DFT results

When InNiO3 in R3c is calculated with DFT-PBEsol, the total magnetic moment per atom is 0.15 μ_B/atom.
We ran r²SCAN+SOC on the CuPt5Mg4(101) surface in P4/mmm (11.6-Å-thick slab) (remark: doubtful) and found that its average DOS within approximately ±0.2 eV of the Fermi level is 0.336 states/eV per atom.
We ran DFT-r2SCAN on Hf substituting for Ta in MgTaRu2 in Fm-3m (25% Hf) (remark: doubtful: differences from other cells or methods may come from unequal k-meshes, smearings or other settings) and found that its average DOS within approximately ±0.4 eV of the Fermi level is 0.762 states/eV per atom.
When Sr3VSi2O8 in P-3m1 is calculated with DFT-PBEsol, the maximum site-projected spin moment is 2.228 μ_B.
When SnMgP in R-3m is calculated with r²SCAN+SOC, the formation energy per atom is -0.38 eV atom⁻¹.
When neutral manganese on the iron site (next to 2 Mn and 6 Si) in FeMnSi in P3m1 (36-atom supercell) is calculated with DFT-PBEsol (remark: not the ground state; doubtful: the moment doesn't fit the electron count, so bands are partly filled on this k-mesh), the total spin magnetic moment of the cell is 11.84 μ_B and the maximum site-projected spin moment is 2.176 μ_B.
We ran DFT-HSE06 on a neutral vacant oxygen site in AlTi2O in P63/mmc (32-atom supercell) and found that its average DOS within approximately ±0.4 eV of the Fermi level is 0.429 states/eV per atom.
We ran DFT (LDA) on substitutional bismuth on the germanium site in a sheet of Ge2AlTaO6 (site fraction 1/6) and found that its total spin magnetic moment of the cell is 1 μ_B and its maximum site-projected spin moment is 0.460 μ_B.
We ran DFT (LDA) on Cu3ZnS4 in P-43m and found that its cell volume per atom is 17.2 Å³/atom.
We ran optPBE-vdW on a (100)-oriented film of BiAu2Pd2 (approximately 14 Å thick, indexed in the unit cell of the ordered structure) and found that its WF is 5.00 eV.
When a neutral vacant lithium site in MgLi2I4 in Cmmm (42-atom supercell) is calculated with HSE06+SOC, the theoretical widest band gap in the vicinity of the Fermi level is 3.674 eV.
When substitutional palladium on the hafnium site in Hf2S in P63/mmc (x_Pd = 6.25%) is calculated with rev-vdW-DF2, the average DOS within approximately ±0.4 eV of the Fermi level is 0.453 states/eV per atom.
We ran DFT-PBEsol on neutral magnesium on the strontium site in Sn2Ag2Mg2Sr in R-3m (28-atom supercell) and found that its average outward displacement of the defect's nearest neighbors is -0.022 Å and its maximum atomic displacement in the host lattice is 0.451 Å.
We ran MACE-MPA-0 (machine-learned potential) on MnFe3Co3 in R3m and found that its bulk modulus B is 127 GPa.
As measured, SrO (Fm-3m) has a formation enthalpy of -588.1 kJ/mol. When SrO in P42/mnm is calculated with optPBE-vdW, the formation energy per atom is -2.83 eV atom⁻¹.
When the (10-10) surface of NiNbP2 in P63/mmc (11.6 Å film) is calculated with DFT-HSE06 (remark: doubtful: it includes the strain energy of another functional's geometry), the γ_surf is 1.94 J/m2.